Calculated properties

Sc2Ir5SiB2 (space group P4/mbm, tetragonal); DFT (r2SCAN); E_f: -0.93 eV atom⁻¹
In3AsSe3 (space group R3m); HSE06+D3; theoretical band gap Eg: 0.17 eV
Li4TmCuO4 (space group C2/m, monoclinic); DFT (r2SCAN); E_f: -2.19 eV atom⁻¹
Th2AgSi3 (space group Imm2, orthorhombic); DFT (r2SCAN); average volume per atom: 21.4 Å3/atom
VCoSi (space group Pnma); DFT (r2SCAN); E_f: -0.54 eV atom⁻¹
Sc2TcPd (space group P4/mmm, tetragonal); DFT (r2SCAN); E_f: -0.58 eV atom⁻¹
LiMnSb (space group P4/nmm, tetragonal); r2SCAN+rVV10; largest atomic magnetic moment: 4.00 μ_B; spontaneous magnetization: 0.00 T; energy advantage of parallel spin alignment over the best alternative arrangement: -318 meV per magnetic atom
delafossite CuGaO2 (space group R-3m); r2SCAN+rVV10; magnetic moment per atom: 0.00 μB/atom
ReTc5Sn2As12 (space group Cmc21, orthorhombic), gap: HSE06, wavelength: 2000, thickness: 500; r2SCAN+rVV10 with independent particles and HSE06's gap, at long wavelengths; static refractive index in the independent-particle approximation: 4.74; long-wavelength birefringence in the independent-particle approximation: 0.031
ZrNiPt2 (space group P4/mmm, tetragonal); DFT (r2SCAN); minimum over directions of the r2SCAN phonon-limited resistivity ρ at 300 K: 12.12 μΩ·cm; resistivity ratio of the least conductive to the most conductive direction at the r2SCAN level: 1.11; phonon-limited resistivity at 77 K from the Ziman formula (r2SCAN): 2.16 μΩ·cm; r2SCAN phonon-limited TCR at 300 K: 0.358 % per K; electron transport lifetime τtr at 300 K (Drude model, r2SCAN): 62.7 fs; unscreened plasma frequency ωp from the r²SCAN functional: 2.45 eV
CsLiBrCl (space group P4/nmm, tetragonal); r2SCAN+rVV10; average volume per atom: 29.7 Å3/atom
BaC2O2N2 (barium cyanate) (space group R-3c, rhombohedral); r2SCAN+rVV10; mean refractive index change per unit pressure: 13.17 10⁻³ per GPa; max. AOFM for longitudinal acoustic waves: 10.69 10⁻¹⁵ s³/kg; highest value of the Brillouin figure n⁷p²/(ρv): 324.6 10⁻⁹ m² s/kg
Nb2In7C (space group P-3m1, trigonal); DFT (r2SCAN); E_f: -0.17 eV atom⁻¹
Li8TiS6 (space group P63cm, hexagonal); DFT (r2SCAN); E_f: -1.51 eV atom⁻¹
Ti3Sb (space group Pm-3n); PBEsol with the coupling to phonons; electronic specific heat coefficient γ: 44.56 mJ/(mol K²)
Na2HgS2 (space group Ibam, orthorhombic); DFT (r2SCAN); density: 4.28 g cm⁻³; energy above the convex hull of competing phases: 89 meV/atom; cohesive energy: 2.55 eV atom⁻¹
Th4C3N (space group Pm-3m); anisotropic Eliashberg theory in PBEsol; superconducting critical temperature Tc (anisotropic Migdal–Eliashberg): 7.7 K
LaCu2Sb2 (space group P4/nmm); DFT (r2SCAN); density: 7.71 g cm⁻³; energy above the convex hull of competing phases: 91 meV/atom; cohesive energy: 3.94 eV atom⁻¹; DOS at the Fermi level: 0.27 per eV per atom
V2CP MAX phase (space group P63/mmc); phonons alone in r2SCAN, at 300 K; electron mean free path at 300 K: 6.9 nm
SnGe2O5 (space group P-1, triclinic); DFT (r2SCAN); effective hole mass mh* along the direction of largest mass: 8.80 m_e; splitting between the top two valence bands at the VBM: 0.28 eV; minimum interband spacing to the next-higher band over near-edge electron states: 1.63 eV; minimum splitting between the top two valence bands near the VBM: 0.13 eV
HfRh6Si4 (space group P-6m2, hexagonal); PBEsol with the coupling to phonons; electronic specific heat coefficient γ: 11.33 mJ/(mol K²)
TlPaOCl4 (space group C2/m); hybrid DFT (HSE06); theoretical minimum direct band gap: 4.03 eV
ReO3 (rhenium trioxide) (space group P6322, hexagonal); DFT (r2SCAN); E_f: -1.68 eV atom⁻¹ [expt.: ReO3 (Pm-3m): formation enthalpy = -610.86 kJ/mol (298 K)]
Ru2ZnB (space group Amm2, orthorhombic); DFT (r2SCAN); average volume per atom: 11.7 Å3/atom